Calculated properties

r²SCAN run on CuPt-ordered Ga₂PAs [R3m], (11-20)-oriented surface, 7.8 Å film finished: electron affinity = 4.00 eV
GGA-PBEsol run on Ni₂PdPt [R-3m] finished: lattice constant a = 2.667 Å, lattice constant c = 25.08 Å, density = 13.51 g/cm³, mean distance to the nearest neighbour = 2.592 Å, shortest distance between two atoms = 2.588 Å
HSE run on Sn₄CuCo, (11-20) slab, about 9 Å thick ({110} on the underlying cubic axes) (remark: doubtful) finished: density of states within about 0.2 eV of the Fermi level = 0.253 states/eV per atom
GGA-PBEsol run on ZnFe₃Sb₈ [P2/m] finished: lattice constant a = 5.778 Å, lattice constant b = 3.283 Å, lattice constant c = 13.05 Å
r²SCAN run on SrRhCoSi2 [I-4m2] finished: volume = 17.3 Å³ per atom
PET-MAD-S 1.6 (machine-learned potential) run on ZnHg₄Se₂Te₃ [Imm2] finished: volume = 31.6 Å³ per atom
HSE run on delta-Mn₂GeO₄, (010)-oriented surface, 13.9 Å film (remark: not the ground state) finished: magnetic moment = 1.43 μB per atom
r2SCAN+D3(BJ) run on NbNi2Te2Se [P21/m], sheet, 1 layer finished: formation energy = -0.38 eV per atom